First-principles data

r2SCAN gives the (0001) surface of Ca2Y2CuAu3Si4 (P-3m1) an E_surf of 1.13 J/m2.
HSE06 predicts that CuGaGeTe4 (I-4, No. 82) has a theoretical smallest direct gap of 1.22 eV.
derived from HSE06, and from the study of self-trapping (r2SCAN, with the carrier's self-interaction removed), with any spin-orbit correction gives Na4Al3Ge3O12(OH) (R3c) a theoretical bandgap with any SOC correction, minus the depth of the hole polaron level of 2.14 eV.
r2SCAN gives CuAl2O4 spinel a largest atom-resolved magnetic moment of 0.68 μ_B and a saturation magnetisation μ_0M_s of 0.00 T.